Simulation summary

r2SCAN molecular dynamics predicts that a primary O recoil in Al<sub>2</sub>O<sub>3</sub> (alumina) (corundum-type, 190-atom simulation cell at 0 K, primary knock-on atom bonded to 4 Al, launched ~3° off [-1010] and 48° off the vector to a bonded neighbour, aimed to miss the O atom 2.5 Å ahead by 0.1 Å) has a maximum displacement of the primary knock-on atom after a recoil of 11.9 eV of 1.09 Å, a maximum displacement of the primary knock-on atom after a recoil of 17.2 eV of 1.40 Å, a maximum displacement of the primary knock-on atom after a recoil of 20.6 eV of 1.71 Å, a maximum displacement of the primary knock-on atom after a recoil of 22.6 eV of 2.43 Å and a maximum displacement of the primary knock-on atom after a recoil of 24.8 eV of 2.69 Å.

r2SCAN molecular dynamics gives a recoiling As atom in GaAs [F-43m] (bonded to 4 Ga, 144-atom cell at 0 K, kicked along [-0.2 -1 -0.57], 29° from pointing at a bonded neighbour, on a line that passes 1.2 Å from the Ga atom 2.1 Å ahead) a maximum displacement of the primary knock-on atom after a recoil of 20.6 eV of 3.50 Å, a maximum displacement of the primary knock-on atom after a recoil of 22.6 eV of 3.44 Å and a maximum displacement of the primary knock-on atom after a recoil of 24.8 eV of 3.36 Å.

r2SCAN molecular dynamics gives a primary C recoil in C (carbon) [Fd-3m, no. 227] (184-atom simulation box at 0 K, 4 bonded C neighbours, knock-on along [-1 -0.52 -0.09] at 43° to the direction towards one of them, C atom 2.4 Å forward along the recoil axis and 0.8 Å off it) a maximum displacement of the primary knock-on atom after a recoil of 39.1 eV of 2.64 Å and a maximum displacement of the primary knock-on atom after a recoil of 42.8 eV of 3.41 Å.

r2SCAN molecular dynamics predicts that a recoiling Si atom in SiGe [F-43m] (bonded to 4 Ge, 144-atom cell at 0 K, kicked along [0.27 -0.77 1], 48° from pointing at a bonded neighbour, on a line that passes 1.0 Å from the Si atom 3.8 Å ahead) has a maximum displacement of the primary knock-on atom after a recoil of 6.91 eV of 2.40 Å, a maximum displacement of the primary knock-on atom after a recoil of 8.29 eV of 2.79 Å, a maximum displacement of the primary knock-on atom after a recoil of 9.95 eV of 3.29 Å, a maximum displacement of the primary knock-on atom after a recoil of 10.9 eV of 3.80 Å and a maximum displacement of the primary knock-on atom after a recoil of 11.9 eV of 5.00 Å.

r2SCAN molecular dynamics predicts that a primary Si recoil in Si (silicon) [Fd-3m, no. 227] (primary knock-on atom with 4 bonds to silicon, 0 K simulation cell of 144 atoms, launched roughly 3° off [110] and 37° from head-on toward a bonded neighbor, launch line passing 0.2 Å from the silicon atom 3.8 Å ahead) has a maximum displacement of the primary knock-on atom after a recoil of 6.91 eV of 1.81 Å, a maximum displacement of the primary knock-on atom after a recoil of 8.29 eV of 2.21 Å, a maximum displacement of the primary knock-on atom after a recoil of 9.95 eV of 2.60 Å, a maximum displacement of the primary knock-on atom after a recoil of 11.9 eV of 3.01 Å, a maximum displacement of the primary knock-on atom after a recoil of 13.1 eV of 3.28 Å and a maximum displacement of the primary knock-on atom after a recoil of 14.3 eV of 4.87 Å.

r2SCAN molecular dynamics predicts that a primary Mg recoil in MgO (magnesium oxide) [Fm-3m, no. 225] (primary knock-on atom with 6 bonds to oxygen, 0 K simulation cell of 184 atoms, launched roughly 3° off [111] and 52° from head-on toward a bonded neighbor, launch line passing 0.2 Å from the oxygen atom 3.6 Å ahead) has a maximum displacement of the primary knock-on atom after a recoil of 35.7 eV of 2.55 Å, a maximum displacement of the primary knock-on atom after a recoil of 42.8 eV of 2.70 Å, a maximum displacement of the primary knock-on atom after a recoil of 51.4 eV of 2.89 Å, a maximum displacement of the primary knock-on atom after a recoil of 61.6 eV of 3.11 Å, a maximum displacement of the primary knock-on atom after a recoil of 67.5 eV of 3.23 Å and a maximum displacement of the primary knock-on atom after a recoil of 74 eV of 3.35 Å.

r2SCAN molecular dynamics gives a primary N recoil in AlN (aluminum nitride) [P6<sub>3</sub>mc, no. 186] (wurtzite lattice, 4 Al nearest neighbours, simulation cell of 192 atoms at 0 K, initial velocity roughly 3° from directly away from one bonded neighbour, 68° from directly towards a bonded neighbour and at 106° to c, along a line passing 1.4 Å from the N atom 4.1 Å in front) a maximum displacement of the primary knock-on atom after a recoil of 11.9 eV of 1.81 Å, a maximum displacement of the primary knock-on atom after a recoil of 14.3 eV of 2.18 Å, a maximum displacement of the primary knock-on atom after a recoil of 17.2 eV of 3.13 Å, a maximum displacement of the primary knock-on atom after a recoil of 20.6 eV of 4.15 Å, a maximum displacement of the primary knock-on atom after a recoil of 22.6 eV of 4.96 Å and a maximum displacement of the primary knock-on atom after a recoil of 24.8 eV of 5.24 Å.

r2SCAN molecular dynamics predicts that a primary Hf recoil in HfO<sub>2</sub> (hafnium oxide) (monoclinic baddeleyite structure, axes a < b < c, β = 99°, bonded to 7 O, 192-atom cell at 0 K, kicked along [1 0.27 -0.19], 39° from pointing at a bonded neighbour, on a line that passes 0.9 Å from the O atom 4.3 Å ahead) (remark: may be off, as a trajectory didn't conserve energy well) has a maximum displacement of the primary knock-on atom after a recoil of 10.9 eV of 1.49 Å and a maximum displacement of the primary knock-on atom after a recoil of 11.9 eV of 1.72 Å.

r2SCAN molecular dynamics predicts that a primary O recoil in SiO<sub>2</sub> (silica) (α-quartz phase, primary knock-on atom with 2 bonds to Si, 180 atoms, T = 0 K, initial velocity along [1 -0.75 -0.25 0.2] at 66° to one of its bond vectors, aimed 1.4 Å off the O atom 3.0 Å ahead) (remark: may be off, as a trajectory didn't conserve energy well) has a maximum displacement of the primary knock-on atom after a recoil of 15.7 eV of 2.63 Å and a maximum displacement of the primary knock-on atom after a recoil of 17.2 eV of 3.92 Å.